Simulation summary

- Rh$_3$Zr$_2$Y (space group P4/mmm): DFT (r2SCAN) mean Bader charge on yttrium atoms 1.59 e, mean Bader charge on zirconium atoms 1.63 e, mean Bader charge on rhodium atoms -1.61 e
- Cd$_2$CaP$_2$ (space group P$\bar{3}$m1): DFT (r2SCAN) mean Bader charge on calcium atoms 1.47 e, mean Bader charge on cadmium atoms 0.57 e, mean Bader charge on phosphorus atoms -1.30 e
- Ru$_2$CaGeN (space group Cmcm): DFT (r2SCAN) mean Bader charge on calcium atoms 1.44 e, mean Bader charge on ruthenium atoms -0.07 e, mean Bader charge on germanium atoms -0.09 e, mean Bader charge on nitrogen atoms -1.22 e
- Ga$_2$Ir$_2$Ca$_3$ (space group Pbcm): DFT (r2SCAN) mean Bader charge on calcium atoms 1.35 e, mean Bader charge on iridium atoms -1.73 e, mean Bader charge on gallium atoms -0.29 e
- InAu$_2$Sc$_3$ (space group P4/mmm): DFT (r2SCAN) mean Bader charge on scandium atoms 1.57 e, mean Bader charge on gold atoms -1.74 e, mean Bader charge on indium atoms -1.22 e
- PtNp (space group Cmcm): DFT (r2SCAN) mean Bader charge on neptunium atoms 1.46 e, mean Bader charge on platinum atoms -1.46 e
- MgZrGa2 (space group P4/mmm): DFT (r2SCAN) mean Bader charge on magnesium atoms 1.51 e, mean Bader charge on zirconium atoms 0.95 e, mean Bader charge on gallium atoms -1.23 e
- Bi$_3$MgBa (space group Pbcm): r2SCAN+rVV10 mean Bader charge on barium atoms 1.24 e, mean Bader charge on magnesium atoms 1.51 e, mean Bader charge on bismuth atoms -0.92 e
- Zn$_2$Cu$_5$Sc (space group P4/mmm): DFT (r2SCAN) mean Bader charge on scandium atoms 1.54 e, mean Bader charge on copper atoms -0.30 e, mean Bader charge on zinc atoms -0.02 e
- GdCsTe$_2$ (space group R$\bar{3}$m): r2SCAN+rVV10 mean Bader charge on cesium atoms 0.76 e, mean Bader charge on gadolinium atoms 1.78 e, mean Bader charge on tellurium atoms -1.27 e
- C$_{11}$H$_{13}$N$_5$O$_5$ (space group P1): r2SCAN+rVV10 mean Bader charge on carbon atoms 0.84 e, mean Bader charge on hydrogen atoms 0.25 e, mean Bader charge on oxygen atoms -1.19 e, mean Bader charge on nitrogen atoms -1.32 e
- C15H13BrCl2N2O3 (space group P-1): r2SCAN+rVV10 mean Bader charge on carbon atoms 0.33 e, mean Bader charge on hydrogen atoms 0.15 e, mean Bader charge on oxygen atoms -1.24 e, mean Bader charge on nitrogen atoms -1.34 e, mean Bader charge on bromine atoms -0.06 e, mean Bader charge on chlorine atoms -0.21 e